First-principles data

* palladium diacetate (P2_1/m): r²SCAN+rVV10 electron density of states mass 11 m_e, effective density of conduction states at 300 K 8.9e+20 per cm³, distance to the next conduction band 0.33 eV, hole mass 1.1 m_e, hole density of states mass 6.1 m_e, effective density of valence states at 300 K 3.7e+20 per cm³
* nickel(II) chromate (C2/m): r²SCAN+U electron density of states mass 4.4 m_e, effective density of conduction states at 300 K 2.3e+20 per cm³, distance to the next conduction band of its spin 0.04 eV, distance to the conduction bottom of the other spin 0.02 eV, hole mass 5.0 m_e, hole density of states mass 4.1 m_e